Calculated properties

Ti4CoPd (P4/mmm)
functional: r2SCAN
formation enthalpy: -0.35 eV per atom